DFT results

Compound & Functional & Remark & Thermodynamic threshold (T = 0 K) [eV] \\
\hline
gas-phase EI fragmentation pathway GeOCl + e⁻ → GeO + Cl⁺ + 2e⁻ & PBE0-D3(BJ)//ωB97X-D3(BJ) & not checked against measurements & 14.59 \\